Within r²SCAN, orthorhombic MoSe4Sn (Imma) is found to have a density of 5.696 g/cm³, a mean distance to the nearest neighbour of 2.572 Å, a lattice constant a of 6.898 Å, a lattice constant b of 8.022 Å, a lattice constant c of 11.18 Å and a mean distance from the Mo site to its 6 nearest neighbours of 2.548 Å.
Within rVV10, trigonal Ge2Sc2Te5 (P-3m1) (+2.4% biaxial strain in the (0001) plane) (remark: without LO-TO splitting) is found to have a top optical phonon of 213 cm⁻¹.